DFT results

wurtzite AlN (space group P63mc), Sr on Al's site, charge 0, spin 1/2, about Cs symmetry, nucleus: Al with 4 N at 1.87 to 1.90 Å, 3.19 Å from the atom with the most spin | PBEsol on HSE06 geometries | ²⁷Al CQ 2.11 MHz | N↑ − N↓ in the atom's Voronoi cell 0.000 electrons